1. barium lanthanum tantalum sulfide (Ba2LaTaS6) [R-3, #148]: r2SCAN formation energy -2.0 eV/atom
2. yttrium iron silicide (YFeSi) [P4/nmm, #129]: HSE06 volume 17 Å³/atom